Relaxed structures from a DFT study of the etch step F2(g) → F (on 1 Ge) + F (on 1 O) (F2 breaking its F-F bond) on bare rutile GeO2(110)

They can include metastable forms, forms that only their symmetry keeps from distorting, and reference structures, such as a clean host or a free molecule. Many lattices were held, and may come from another functional. Learned potentials proposed many of the starting structures, and made any amorphous part.

A slab (2 F, 48 Ge and 96 O atoms), relaxed in r2SCAN+rVV10 with the first 72 atoms held:
146
Lattice="10.6193 0 0 3.3333 10.0826 0 0 0 27.5" pbc="T T F"
O 6.471 0.84 6
O 8.796 2.521 6
O 11.121 4.201 6
O 2.828 5.881 6
O 5.153 7.562 6
O 7.478 9.242 6
Ge 5.308 0 7.066
Ge 7.633 1.681 7.066
Ge 9.959 3.361 7.066
Ge 12.284 5.041 7.066
Ge 3.99 6.722 7.066
Ge 6.316 8.402 7.066
O 8.778 0.096 7.162
O 4.163 1.584 7.163
O 11.103 1.776 7.162
O 6.489 3.264 7.163
O 2.809 3.457 7.162
O 8.814 4.944 7.163
O 5.135 5.137 7.162
O 11.139 6.625 7.163
O 7.46 6.818 7.162
O 2.846 8.305 7.163
O 9.786 8.498 7.162
O 5.171 9.986 7.163
Ge 10.618 0 7.459
Ge 2.324 1.68 7.459
Ge 4.649 3.361 7.459
Ge 6.975 5.041 7.459
Ge 9.3 6.722 7.459
Ge 11.626 8.402 7.459
O 6.47 0.84 8.44
O 8.796 2.52 8.44
O 11.121 4.2 8.44
O 2.827 5.881 8.44
O 5.153 7.561 8.44
O 7.478 9.242 8.44
O 10.617 0 9.256
O 2.323 1.68 9.256
O 4.649 3.361 9.256
O 6.974 5.041 9.256
O 9.299 6.722 9.256
O 11.625 8.402 9.256
Ge 6.47 0.84 10.282
Ge 8.795 2.52 10.282
Ge 11.121 4.2 10.282
Ge 2.827 5.881 10.282
Ge 5.152 7.561 10.282
Ge 7.478 9.242 10.282
O 8.347 0.692 10.391
O 4.593 0.988 10.39
O 10.672 2.372 10.391
O 6.918 2.668 10.39
O 2.378 4.053 10.391
O 9.244 4.349 10.39
O 4.704 5.733 10.391
O 11.569 6.029 10.39
O 7.029 7.413 10.391
O 3.275 7.71 10.39
O 9.355 9.094 10.391
O 5.601 9.39 10.39
Ge 1.161 0.84 10.512
Ge 3.486 2.52 10.512
Ge 5.811 4.201 10.512
Ge 8.137 5.881 10.512
Ge 10.462 7.562 10.512
Ge 12.788 9.242 10.512
O 10.617 -0.001 11.677
O 2.323 1.68 11.677
O 4.649 3.36 11.677
O 6.974 5.041 11.677
O 9.3 6.721 11.677
O 11.625 8.402 11.677
O 2.836 5.87 12.244
O 5.158 7.554 12.249
O 7.486 9.23 12.245
O 6.489 0.858 12.257
O 8.796 2.52 12.275
O 11.098 4.188 12.256
Ge 5.319 0.006 13.397
Ge 12.274 5.032 13.396
Ge 3.986 6.722 13.415
Ge 6.316 8.405 13.415
O 4.198 1.529 13.512
Ge 7.661 1.691 13.483
Ge 9.939 3.337 13.483
O 2.77 3.503 13.529
O 11.18 6.574 13.512
O 2.886 8.247 13.525
O 9.753 8.549 13.528
O 5.213 9.929 13.525
O 8.747 0.135 13.556
Ge 2.326 1.674 13.647
O 11.076 1.818 13.556
O 6.524 3.228 13.56
Ge 4.644 3.353 13.606
O 8.837 4.899 13.56
Ge 6.976 5.039 13.636
O 5.105 5.19 13.556
Ge 9.308 6.723 13.606
O 7.419 6.862 13.556
Ge 11.63 8.397 13.646
Ge 3.334 10.078 13.651
O 6.443 0.839 14.664
O 11.13 4.227 14.663
O 2.828 5.878 14.667
O 5.152 7.563 14.671
O 7.481 9.24 14.667
O 8.793 2.524 14.754
O 4.617 3.336 15.449
O 9.333 6.744 15.448
O 2.357 1.644 15.494
O 11.648 8.358 15.493
O 3.362 10.04 15.491
O 6.972 5.044 15.559
Ge 6.467 0.835 16.458
Ge 11.127 4.202 16.457
Ge 2.837 5.87 16.466
Ge 5.158 7.554 16.465
Ge 7.485 9.229 16.466
O 8.275 0.686 16.656
O 10.701 2.439 16.656
O 6.911 2.62 16.726
Ge 5.744 4.103 16.727
O 9.293 4.341 16.725
O 4.701 5.754 16.742
Ge 8.251 5.915 16.726
O 7.011 7.423 16.741
O 4.629 0.922 16.779
Ge 8.82 2.486 16.764
O 2.355 4.097 16.756
O 11.621 5.975 16.779
O 3.333 7.632 16.798
O 9.32 9.13 16.755
O 5.657 9.311 16.799
Ge 1.149 0.85 16.862
Ge 3.458 2.486 16.879
Ge 10.503 7.578 16.879
Ge 12.782 9.256 16.862
O 10.606 0.015 17.926
O 4.64 3.359 17.912
O 9.303 6.73 17.911
O 2.316 1.655 17.956
O 6.89 5.157 17.96
O 11.651 8.401 17.955
F 8.859 2.433 18.498
F 7.392 4.464 19.087

A slab (2 F, 48 Ge and 96 O atoms), relaxed in r2SCAN+rVV10 with the first 72 atoms held:
146
Lattice="10.6193 0 0 3.3333 10.0826 0 0 0 27.5" pbc="T T F"
O 6.471 0.84 6
O 8.796 2.521 6
O 11.121 4.201 6
O 2.828 5.881 6
O 5.153 7.562 6
O 7.478 9.242 6
Ge 5.308 0 7.066
Ge 7.633 1.681 7.066
Ge 9.959 3.361 7.066
Ge 12.284 5.041 7.066
Ge 3.99 6.722 7.066
Ge 6.316 8.402 7.066
O 8.778 0.096 7.162
O 4.163 1.584 7.163
O 11.103 1.776 7.162
O 6.489 3.264 7.163
O 2.809 3.457 7.162
O 8.814 4.944 7.163
O 5.135 5.137 7.162
O 11.139 6.625 7.163
O 7.46 6.818 7.162
O 2.846 8.305 7.163
O 9.786 8.498 7.162
O 5.171 9.986 7.163
Ge 10.618 0 7.459
Ge 2.324 1.68 7.459
Ge 4.649 3.361 7.459
Ge 6.975 5.041 7.459
Ge 9.3 6.722 7.459
Ge 11.626 8.402 7.459
O 6.47 0.84 8.44
O 8.796 2.52 8.44
O 11.121 4.2 8.44
O 2.827 5.881 8.44
O 5.153 7.561 8.44
O 7.478 9.242 8.44
O 10.617 0 9.256
O 2.323 1.68 9.256
O 4.649 3.361 9.256
O 6.974 5.041 9.256
O 9.299 6.722 9.256
O 11.625 8.402 9.256
Ge 6.47 0.84 10.282
Ge 8.795 2.52 10.282
Ge 11.121 4.2 10.282
Ge 2.827 5.881 10.282
Ge 5.152 7.561 10.282
Ge 7.478 9.242 10.282
O 8.347 0.692 10.391
O 4.593 0.988 10.39
O 10.672 2.372 10.391
O 6.918 2.668 10.39
O 2.378 4.053 10.391
O 9.244 4.349 10.39
O 4.704 5.733 10.391
O 11.569 6.029 10.39
O 7.029 7.413 10.391
O 3.275 7.71 10.39
O 9.355 9.094 10.391
O 5.601 9.39 10.39
Ge 1.161 0.84 10.512
Ge 3.486 2.52 10.512
Ge 5.811 4.201 10.512
Ge 8.137 5.881 10.512
Ge 10.462 7.562 10.512
Ge 12.788 9.242 10.512
O 10.617 -0.001 11.677
O 2.323 1.68 11.677
O 4.649 3.36 11.677
O 6.974 5.041 11.677
O 9.3 6.721 11.677
O 11.625 8.402 11.677
O 6.473 0.841 12.248
O 11.12 4.199 12.25
O 2.828 5.881 12.249
O 5.153 7.561 12.25
O 7.479 9.241 12.249
O 8.796 2.52 12.252
Ge 5.308 0 13.412
Ge 7.635 1.681 13.42
Ge 9.957 3.359 13.42
Ge 12.284 5.04 13.413
Ge 3.99 6.721 13.416
Ge 6.316 8.401 13.416
O 8.741 0.147 13.54
O 4.201 1.532 13.534
O 11.067 1.827 13.54
O 6.526 3.213 13.538
O 2.772 3.508 13.537
O 8.851 4.893 13.536
O 5.098 5.189 13.537
O 11.177 6.573 13.535
O 7.423 6.869 13.538
O 2.883 8.253 13.535
O 9.749 8.549 13.537
O 5.209 9.933 13.535
Ge 2.324 1.679 13.646
Ge 4.649 3.36 13.645
Ge 6.975 5.04 13.647
Ge 9.3 6.72 13.646
Ge 11.626 8.401 13.647
Ge 3.332 10.081 13.647
O 6.468 0.837 14.669
O 8.796 2.523 14.682
O 11.122 4.205 14.673
O 2.828 5.881 14.674
O 5.153 7.562 14.675
O 7.478 9.242 14.673
O 2.329 1.676 15.491
O 4.647 3.361 15.49
O 6.977 5.041 15.492
O 9.302 6.718 15.492
O 11.628 8.396 15.493
O 3.336 10.075 15.492
Ge 6.47 0.838 16.465
Ge 8.797 2.517 16.491
Ge 11.126 4.199 16.468
Ge 2.83 5.881 16.472
Ge 5.154 7.561 16.472
Ge 7.479 9.241 16.471
O 10.645 2.422 16.747
O 8.309 0.738 16.75
O 4.632 0.934 16.772
O 6.95 2.613 16.75
O 2.345 4.104 16.769
O 9.289 4.297 16.78
O 4.67 5.784 16.771
O 11.61 5.977 16.774
O 6.994 7.464 16.771
O 3.315 7.658 16.777
O 9.319 9.144 16.768
O 5.64 9.337 16.775
Ge 1.162 0.842 16.864
Ge 3.488 2.519 16.866
Ge 5.814 4.196 16.863
Ge 8.14 5.881 16.866
Ge 10.465 7.561 16.868
Ge 12.788 9.244 16.866
O 10.613 0.008 17.938
O 2.325 1.68 17.938
O 4.651 3.36 17.938
O 6.979 5.035 17.937
O 9.301 6.722 17.94
O 11.625 8.406 17.941
F 8.768 2.718 18.983
F 8.351 1.523 19.6
